DFT results

## Ca3N2 [R-3c]
r2SCANh results
calculated band gap E_g: 1.75 eV
observed: Ca3N2 (α, anti-bixbyite, Ia-3): band gap 1.55 eV